With DFT (PBEsol), we obtain for MoZn2 (space group R-3m) a basal-plane resistivity scaling figure of merit (ρ$_{0λ}$) of 7.993 10⁻¹⁶ Ω m² and a c-axis resistivity–mean free path product of 16.38 10⁻¹⁶ Ω m².
With r2SCAN+D3(BJ), we obtain for intermetallic LiAgCu (space group P3m1) a basal-plane resistivity scaling figure of merit (ρ$_{0λ}$) of 7.228 10⁻¹⁶ Ω m² and a c-axis resistivity–mean free path product of 16.55 10⁻¹⁶ Ω m².